Simulation summary

At the GGA-PBEsol level, monoclinic AlNi₄Fe(100) surface (C2/m, #12) (d_slab = 3.8 Å) shows an E_surf of 2.66 J/m².
According to PET-MAD-S 1.6 (machine-learned potential), rhombohedral Ag₃Pt₂ (R3̄m, #166) has a G_Hill of 45.94 GPa, a VRH Young's modulus of 124.4 GPa, a C11 of 260.7 GPa, a C12 of 110.7 GPa, a C13 of 86.78 GPa and a C33 of 202.4 GPa.
At the r²SCAN+D3(BJ)-ATM level, the (010) surface of RbKC2 (Pnma) (11.4 Å film) shows an ionisation energy of 3.70 eV.
At the HSE level, orthorhombic GaCo₂Y₂(100) surface (Cmmm, #65) (d_slab = 5.6 Å) shows a calculated band gap of 0.00 eV.
According to r²SCAN, trigonal SnCuPdCo(112̄0) surface (P3m1, #156) (d_slab = 5.8 Å) has a density of electronic states g(E) within roughly 0.2 eV on either side of the Fermi level of 0.392 states/eV per atom, a spin polarisation of the electronic states near the Fermi level of 12.13 % and a maximum site-projected spin moment of 1.985 Bohr magnetons.
At the HSE level, monoclinic Zn₂Ge₃O₈(100) surface (C2/m, #12) (d_slab = 14.4 Å) shows a mean nearest-neighbour distance of 1.878 Å, a distance between the top and bottom atomic planes of the slab of 12.49 Å and a minimum distance between any two atoms of 1.846 Å.
According to DFT-LDA, the Ga_Al defect (next to 4 Al, 2 Nb, 4 Ni and 4 Ru) in orthorhombic Al₂NiRu₂Nb (Amm2, #38) (x_Ga = 25%) has a density of electronic states g(E) within roughly 0.4 eV on either side of the Fermi level of 0.563 states/eV per atom.
According to r²SCAN, the V_Sn× defect (site 2 of 2) in tetragonal Sn₃Pd₁₂Cr (P4/mmm, #123) (periodic cell with 32 atoms) has a density of electronic states g(E) within roughly 0.4 eV on either side of the Fermi level of 0.739 states/eV per atom, a spin polarisation of the electronic states near the Fermi level of 25.29 %, a total magnetic moment per cell of 6.148 Bohr magnetons and a maximum site-projected spin moment of 3.461 Bohr magnetons.
According to HSE, a neutral Ge vacancy (next to 4 Sn) in SnGe3Si (P1) (30-atom cell, from the pure elements) (remark: doubtful: it includes the strain energy of another functional's geometry) has an E_f of 1.38 eV.
At the HSE level, a (110) film of Zr3RuO (about 9 Å thick (on the ordered crystal's own axes), with Sn for the outermost Zr) shows a WF of 4.31 eV.
According to GGA-PBEsol, In7AlP4As4 (Cmm2) has a calculated widest gap in the density of states around E_F of 0.327 eV and a calculated ε(lowest unoccupied) − ε(highest occupied) of 0.327 eV.
According to BEEF-vdW, Y2HfAs3 (C2/m) has a density of electronic states g(E) within roughly 0.4 eV on either side of the Fermi level of 0.292 states/eV per atom.
At the SG4 level, Ba3Sr3Ta2N6 (Pm) (remark: doubtful: it includes the strain energy of another functional's geometry) shows a mixing enthalpy with respect to Cmcm Sr₃TaN₃ and Cmcm Ba₃TaN₃ of 17.74 meV atom⁻¹.
At the r²SCAN level, Sn substituting for Fe in FeAsO4 (Pmn21) (1 in 4) (remark: not the ground state) shows a total magnetic moment per cell of 14 Bohr magnetons and a maximum site-projected spin moment of 4.031 Bohr magnetons.
At the r²SCAN+SOC level, the Sb_As defect (site 3 of 4) in rhombohedral GaIn₃P₂As₂ (R3m, #160) (substituted fraction x = 1/12) shows a calculated ε(lowest unoccupied) − ε(highest occupied) of 0.000 eV.
According to HSE, the (10-10) surface of KFeMo2O8 (P-3m1) (4.9 Å film) (remark: doubtful: the cell's symmetry or starting geometry may have kept it from a lower structure) has an E_surf of 1.98 J/m².